| Formula | Symmetry | Functional | Result |
|---|---|---|---|
| orthorhombic cesium lanthanum magnesium telluride CsLaMgTe3 | Cmcm | r2SCAN+rVV10 | field gradient Vzz (Cs) 1.43 ×10²¹ V/m²; field gradient's asymmetry (Cs) 0.21; quadrupole coupling size (Cs) 0.118 MHz; highest NQR line (Cs) 0.025 MHz; field gradient Vzz (La) 4.94 ×10²¹ V/m²; field gradient's asymmetry (La) 0.28 |
| trigonal cobalt selenide CoSe2 | P-3m1 | r2SCAN+rVV10 | field gradient Vzz (Co) 1.59 ×10²¹ V/m²; field gradient's asymmetry (Co) 0.00; quadrupole coupling size (Co) 16.2 MHz; highest NQR line (Co) 3.46 MHz; field gradient Vzz (Se) -0.27 ×10²¹ V/m²; field gradient's asymmetry (Se) 0.00 |
| trigonal bismuth tin telluride Bi4SnTe7 | P-3m1 | GW (G₀W₀@r2SCAN) | theoretical band gap 0.85 eV |
| monoclinic K2TiI2Br4 | C2/m | r2SCAN+rVV10 | electrons per atom (filled shells, K 3p) 6.0; band centre from the valence band top (filled shells, K 3p) -12.61 eV; electrons per atom (filled shells, Ti 3d) 2.5; band centre from the valence band top (filled shells, Ti 3d) -2.48 eV; electrons per atom (filled shells, I 5p) 5.4; band centre from the valence band top (filled shells, I 5p) -1.09 eV |
| tetragonal scandium nickel rhodium silicide Sc2Ni3RhSi4 | P-4m2 | r2SCAN | shear modulus 75.8 GPa; Young's modulus 198 GPa; Poisson ratio 0.30; density 5.72 g/cm³; hydrostatic bulk modulus 168 GPa; universal anisotropy index 0.18 |
| Mg4Al3 | P6/mmm | r2SCAN | electrons per atom (filled shells, Al 3p) 2.8; band centre from the Fermi level (filled shells, Al 3p) -3.54 eV |
| Y2TeSe | P63/mmc | HSE06 | theoretical band gap 0.00 eV |
| Sn3Bi | Immm | r2SCAN+rVV10 | density 8.19 g/cm³ |
| tetragonal lanthanum palladium gold arsenide La2Pd4AuAs3 | P-4m2 | r2SCAN | permittivity at 633 nm (ε1) 3.0; permittivity at 633 nm (ε2) 13 |
| cubic Cu-Ag-Sn compound Cu4AgSn | F-43m | r2SCAN | field gradient Vzz (Cu) -6.46 ×10²¹ V/m²; field gradient's asymmetry (Cu) 0.00; quadrupole coupling size (Cu) 34.4 MHz; highest NQR line (Cu) 17.2 MHz; field gradient Vzz (Ag) 0.00 ×10²¹ V/m²; field gradient Vzz (Sn) 0.00 ×10²¹ V/m² |
| tetragonal copper tin phosphide CuSnP2 | I-42d | r2SCAN | reflectance (450 nm) 29 %; reflectance (550 nm) 25 %; reflectance (633 nm) 15 %; reflectance (650 nm) 13 % |
| YCuSn | P63mc | HSE06 | theoretical band gap 0.00 eV |
| rhombohedral potassium cerium neptunium sulfide K3Ce3NpS8 | R-3m | r2SCAN+rVV10 | electron density of states mass 9.5 m_e; effective density of conduction states at 300 K 7.4e+20 per cm³; distance to the next conduction band of its spin 0.00 eV; distance to the conduction bottom of the other spin 0.76 eV; hole density of states mass 21 m_e; effective density of valence states at 300 K 2.4e+21 per cm³ |
| triclinic C15H16N2 | P-1 | r2SCAN+rVV10 | gap slope with pressure -80.8 meV/GPa; theoretical gap slope with log volume 0.90 eV; theoretical least direct gap slope with log volume 0.79 eV; hydrostatic bulk modulus 11.2 GPa |
| Li2Sm2Ge3 | Cmcm | r2SCAN | mean interband ε2 from 800 to 2500 nm 21 |
| monoclinic barium iron chloride BaFe2Cl8 | C2/c | r2SCAN+U+rVV10 | theoretical least direct gap 2.80 eV |
| tetragonal Y-Ir-Cu-Ga compound Y2Ir3CuGa4 | P-4m2 | r2SCAN | electrons per atom (filled shells, Y 4d) 1.9; band centre from the Fermi level (filled shells, Y 4d) -2.94 eV; electrons per atom (filled shells, Ir 5d) 8.1; band centre from the Fermi level (filled shells, Ir 5d) -2.80 eV; electrons per atom (filled shells, Cu 3d) 9.7; band centre from the Fermi level (filled shells, Cu 3d) -3.39 eV |
| Ag3ScF7 | Cm | HSE06 | theoretical band gap 0.11 eV |
| monoclinic mercury chromium chloride HgCrCl2 | C2/m | r2SCAN+U+rVV10 | mean electron effective mass 11.00 electron masses |
| triclinic europium vanadium molybdenum oxide Eu2VMoO6 | P-1 | r2SCAN+U | states at the Fermi level 0.94 per eV per atom |
| orthorhombic Mg-Pt-Sn compound Mg5Pt6Sn | Cmmm | r2SCAN | electrons per atom (filled shells, Pt 5d) 9.3; band centre from the Fermi level (filled shells, Pt 5d) -3.61 eV; electrons per atom (filled shells, Sn 5s) 1.5; band centre from the Fermi level (filled shells, Sn 5s) -8.64 eV; electrons per atom (filled shells, Sn 5p) 3.1; band centre from the Fermi level (filled shells, Sn 5p) -4.71 eV |
| triclinic magnesium nickel tungsten oxide MgNiW2O8 | P1 | r2SCAN+U | elastic constant (C45) -1.6 GPa; elastic constant (C46) -5.9 GPa; elastic constant (C56) -4.0 GPa |
| BiFeO4 | Cmmm | r2SCAN+U | theoretical band gap 0.60 eV |
| monoclinic magnesium titanium vanadium sulfide Mg2Ti3VS8 | Cm | r2SCAN | nearest neighbours (Mg–S) 2.39 Å; nearest neighbours (Ti–S) 2.43 Å; nearest neighbours (V–S) 2.48 Å |
| monoclinic lead gallium fluoride PbGaF5 | C2/c | r2SCAN | field gradient Vzz (Pb) -9.46 ×10²¹ V/m²; field gradient's asymmetry (Pb) 0.88; field gradient Vzz (Ga) -7.23 ×10²¹ V/m²; field gradient's asymmetry (Ga) 0.87; quadrupole coupling size (Ga) 29.9 MHz; highest NQR line (Ga) 16.7 MHz |
| Cs4CeNp3Se8 | R-3m | r2SCAN+rVV10 | mean Bader basin volume (Cs) 38.3 Å³; mean Bader basin volume (Ce) 21.6 Å³; mean Bader basin volume (Np) 22.7 Å³; mean Bader basin volume (Se) 38.1 Å³ |
| RbRa2IrO6 | P21/c | r2SCAN | largest spin moment within a sphere 0.75 μB; best other order less best altermagnet -18 meV per magnetic atom |
| orthorhombic europium ruthenium oxide EuRuO4 | Pbcn | r2SCAN | electrons per atom (filled shells, Eu 5d) 1.0; band centre from the valence band top (filled shells, Eu 5d) -3.63 eV; electrons per atom (filled shells, Eu 4f) 6.3; band centre from the valence band top (filled shells, Eu 4f) -0.99 eV; electrons per atom (filled shells, Ru 4d) 5.5; band centre from the valence band top (filled shells, Ru 4d) -4.30 eV |
| monoclinic Ac2O2(O2) | C2/m | r2SCAN | formation energy -3.09 eV per atom |
| tetragonal Ru-Ir compound RuIr2 | I4/mmm | r2SCAN | mean Bader charge (Ru) 0.30 e; mean Bader charge (Ir) -0.15 e |
| Ba2SrRe2N6 | C2/m | r2SCAN | electron density of states mass 3.1 m_e; effective density of conduction states at 300 K 1.4e+20 per cm³; distance to the next conduction band 0.47 eV; hole mass 2.6 m_e; hole density of states mass 4.8 m_e; effective density of valence states at 300 K 2.6e+20 per cm³ |
| rhombohedral Cs2Sr(TeO3)2 | R-3m | r2SCAN | electron density of states mass 6.4 m_e; effective density of conduction states at 300 K 4.1e+20 per cm³; distance to the next conduction band 0.31 eV; hole mass 4.5 m_e; hole density of states mass 8.5 m_e; effective density of valence states at 300 K 6.3e+20 per cm³ |